{"compound": "hexagonal GaTe", "space_group": "No. 194", "method": "r2SCAN meta-GGA", "single-axis r.m.s. amplitude of vibration of Ga at 0 K [pm]": 4.7, "single-axis r.m.s. amplitude of vibration of Ga at 300 K [pm]": 12.5, "single-axis r.m.s. amplitude of vibration of Te at 0 K [pm]": 4.1, "single-axis r.m.s. amplitude of vibration of Te at 300 K [pm]": 12.0}
{"compound": "SrGe(PO4)2", "space_group": "C2/c", "system": "electrons", "method": "r2SCAN with spin–orbit coupling", "maximum S²σ/τ at 300 K [×10¹⁰ W/(m K² s)]": 5.1, "maximum S²σ/τ at 600 K [×10¹⁰ W/(m K² s)]": 15, "maximum S²σ/τ at 900 K [×10¹⁰ W/(m K² s)]": 25}
{"compound": "rutile ZnF2", "space_group": "No. 136", "system": "electrons as charge carriers", "method": "HSE06 with spin–orbit coupling", "thermoelectric power at 900 K and a carrier density of 1e+18 cm⁻³ [μV/K]": -535, "thermoelectric power at 900 K and a carrier density of 1e+19 cm⁻³ [μV/K]": -338, "thermoelectric power at 900 K and a carrier density of 1e+20 cm⁻³ [μV/K]": -156}
{"compound": "HfSiS", "space_group": "No. 129", "method": "r2SCAN meta-GGA", "remark": "without LO-TO splitting", "highest-frequency Γ mode without LO–TO splitting [cm^-1]": 359}